According to r2SCAN+rVV10, the (100) surface of (SF3)(BF4) in P23 has a VBM depth below vacuum of 9.45 eV.